r²SCAN predicts that AlZn3Mg2 in R-3m, rhombohedral (ε_biax = +1.6% in the (0001) plane) has a density of states within about 0.2 eV of the Fermi level of 0.316 states/eV per atom, an energy relative to the unstrained cell of 3.013 meV/atom and a mean in-plane stress, positive in tension of 1.701 GPa. r²SCAN predicts that Al3PtCo2 in P4/mmm, tetragonal has a lattice constant a of 2.801 Å, a lattice constant c of 9.420 Å, a density of 8.849 g/cm³ and a mean distance to the nearest neighbour of 2.492 Å.